DFT results

At the HSE06 level, AgTiZr (1 1 0) in P4/nmm (film thickness 9.8 Å) shows a density of states within about 0.2 eV of the Fermi energy of 0.792 states/eV per atom.
According to optB86b-vdW, In3PAs2 in P-3m1 (remark: doubtful) has a density of states within about 0.2 eV of the Fermi energy of 0.518 states/eV per atom.
At the PBEsol level, GaCu2Ca2 (1 0 0) in C2/c (film thickness 13.7 Å) shows a density of states within about 0.2 eV of the Fermi energy of 0.531 states/eV per atom.
At the WC level, AuV4AsN2 (11-20) in P-6m2 (film thickness 7.5 Å) shows a density of states within about 0.2 eV of the Fermi energy of 0.753 states/eV per atom.
According to HSE06, Co6Nb5Ta2 (10-11) in R-3m (film thickness 12.6 Å) has a density of states within about 0.2 eV of the Fermi energy of 0.780 states/eV per atom.
At the r²SCAN level, Ir2TiScLa in I-4m2 shows a density of states within about 0.2 eV of the Fermi energy of 0.906 states/eV per atom.
At the HSE06 level, Heusler GaNi2Sc (1 1 0) (film thickness 6.3 Å) shows a density of states within about 0.2 eV of the Fermi energy of 0.506 states/eV per atom.
According to BLYP, PdRhScMg (1 1 0) in F-43m (film thickness 8.9 Å) (remark: doubtful) has a density of states within about 0.2 eV of the Fermi energy of 0.490 states/eV per atom.
At the PBEsol level, Bi2RhCa (1 0 0) in P4/nmm (film thickness 6.8 Å) shows a density of states within about 0.2 eV of the Fermi energy of 0.556 states/eV per atom.
At the HSE06 level, CoMo4Nb5 (1 1 0) in P4/mmm (film thickness 9.0 Å) shows a density of states within about 0.2 eV of the Fermi energy of 0.585 states/eV per atom, a near-E_F spin polarization of -5.91 % and a largest on-site spin moment of 1.949 μ_B.
At the r2SCAN+rVV10 level, YGe (1 0 0) in Pnma (film thickness 3.9 Å) shows a density of states within about 0.2 eV of the Fermi energy of 1.068 states/eV per atom.
At the PBEsol level, PtRhFeMg (1 1 0) in F-43m (film thickness 8.6 Å) shows a density of states within about 0.2 eV of the Fermi energy of 0.572 states/eV per atom, a near-E_F spin polarization of -50.16 % and a largest on-site spin moment of 3.203 μ_B.
At the r²SCAN level, PtSeTe (0 1 0) in P21/m (film thickness 9.8 Å) shows a density of states within about 0.2 eV of the Fermi energy of 0.357 states/eV per atom.
According to r²SCAN, FeMn4Ti5 (1 0 1) in P4/mmm (film thickness 5.8 Å) (remark: doubtful) has a density of states within about 0.2 eV of the Fermi energy of 0.794 states/eV per atom, a near-E_F spin polarization of -31.16 % and a largest on-site spin moment of 4.064 μ_B.
According to HSE06, a (10-10) slab of AlHf2B6 (thickness ≈ 9 Å, indexed as {11-20} in the underlying hexagonal cell, Zr substituted for the outermost Hf) (remark: doubtful) has a density of states within about 0.2 eV of the Fermi energy of 0.264 states/eV per atom.
At the HISS+SOC level, a (101) slab of Sc2O (with a thickness of about 12 Å) shows a density of states within about 0.2 eV of the Fermi energy of 0.552 states/eV per atom.